First-principles data

TaNbN in #164, zirconium dopant on a niobium site (Zr_Nb), 1 of 8 replaced / GGA-PBEsol / density of states within about 0.4 eV of the Fermi level: 0.401 states/eV per atom
Ti2Pt2GeSi in R3m, neutral Pt-on-Si antisite (site 1 of 2), 48-atom cell / GGA-PBEsol / calculated widest gap near the Fermi level: 0.414 eV / calculated gap between filled and empty levels: 0.000 eV
RbCaF3 in #127, cesium dopant on a rubidium site (Cs_Rb), 1 of 6 replaced / r²SCAN / lattice constant a: 6.294 Å / lattice constant c: 4.470 Å / mean distance from the doped site to its 12 nearest neighbours: 3.188 Å / change in volume per atom: 1.090 %
TaW4Mo in #11, (010) surface, 8.9 Å thick / r2SCAN+rVV10 / surface energy: 3.71 J/m²
Mg2Ga3AlO8 in C2/m, neutral Mg vacancy, 28-atom cell, from the pure elements / optB88-vdW (remark: doubtful: it includes the strain energy of another functional's geometry) / formation energy: 9.09 eV
PoSbBr in P3m1, sheet, 1 layer / HSE06+D3(BJ) / calculated band gap: 1.65 eV
Ni2AgSi, thin (110)-oriented layer, thickness t ≈ 8 Å (ordered-cell indices), Cu substitution at the outermost Ag sites / GGA-PBEsol / density of states within about 0.2 eV of the Fermi level: 0.468 states/eV per atom
Nb3Al2C in #213, boron dopant on a carbon site (B_C), 1 of 4 replaced / r²SCAN / calculated gap between filled and empty levels: 0.000 eV
MnNiV2O7 in #5 / r2SCAN+rVV10 (remark: not the ground state) / hole mass (harmonic mean over directions): 1.848 m_e / largest spin moment on one atom: 4.135 μB
CaPtAl in #57 / GGA-PBEsol / bulk modulus: 78 GPa
CsK2Au3C6 in #12 / r2SCAN+rVV10 / calculated band gap: 2.11 eV
NaCl-type InAs / OFR2 / density of states within about 0.4 eV of the Fermi level: 0.557 states/eV per atom
FeZn2Al6 in #157 / TM / density of states within about 0.4 eV of the Fermi level: 0.416 states/eV per atom
Zr3Se2 in #139, carbon dopant on a selenium site (C_Se), doped with 6.25% carbon / GGA-PBEsol / density of states within about 0.4 eV of the Fermi level: 0.624 states/eV per atom
NbMo5 in C2/m / GGA-PBEsol / bulk modulus: 264 GPa
AgZn4 in I4/m, (110) surface, 4.3 Å film / SevenNet-0 (machine-learned potential) / surface energy: 0.82 J/m²
MgCd6SeTe6 in R3m, Sb substituting for Se, 1 in 4 / r2SCAN+rVV10 / net spin moment of the cell: 1 μB / largest spin moment on one atom: 0.302 μB
Pd3InSn2 in #63, (100) surface, 12.2 Å thick / r2SCAN+SOC / work function: 4.53 eV
MgSc2Ir in #225, (110) surface, 7.0 Å thick / MACE-MPA-0 (machine-learned potential) / surface energy: 1.05 J/m²
BaPt2As2 in #139 / HSEsol / density of states within about 0.2 eV of the Fermi level: 0.354 states/eV per atom
Cu8Sn in I4/mmm, (001) surface, 7.4 Å film / HISS (remark: doubtful: the k-mesh, or the interpolation on it, may be too coarse) / density of states within about 0.2 eV of the Fermi level: 0.139 states/eV per atom
MgSn2 in #155, manganese dopant on a magnesium site (Mn_Mg), 1 of 8 replaced / r²SCAN (remark: doubtful) / density of states within about 0.4 eV of the Fermi level: 0.423 states/eV per atom
B6P5As in Cm, neutral As interstitial, 24-atom cell, from the pure elements / HSE (remark: doubtful: it includes the strain energy of another functional's geometry) / formation energy: 9.03 eV
V2CS2 in #166, selenium dopant on a sulfur site (Se_S), 1 of 14 replaced / r2SCAN+rVV10 / density of states within about 0.4 eV of the Fermi level: 0.354 states/eV per atom